rhombohedral sodium neodymium bromide Na₃NdBr₆ (space group R-3, #148), (0001) slab / r²SCAN+rVV10 (remark: may be polar) / surface energy 0.39 J/m2
orthorhombic GaZn₂O₂N (space group Cmc2₁, #36) / HSE06 / complexity factor of the electrons in HSE06 1 / electron mass in HSE06, in the lightest direction 0.23 mₑ / electron mass in HSE06, in the heaviest direction 0.24 mₑ / assured complexity factor of the electrons in HSE06 1 / assured density-of-states mass of the electrons in HSE06 0.23 mₑ / least vertical distance from the electrons' band to the next, near its edge, in HSE06, up to 5 eV 3.18 eV
Li4Cu2Ag3 (space group P-1) / r2SCAN / volume 14.6 Å³/atom
chalcopyrite ZnGeP₂ / r2SCAN / density 4.17 g/cm³ / energy above competing phases -40 meV/atom / cohesive energy 3.32 eV/atom [experimental value: density 4.175 g/cm³ (chalcopyrite)]